W2NbMo2C5 (R-3m, No. 166), at 10 GPa by PBE => density of states within about 0.2 eV of the Fermi energy 0.509 states/eV per atom
Mg2AsTe2 (P6_3/mmc, No. 194), at 3 GPa by PBEsol => computed band gap 0.00 eV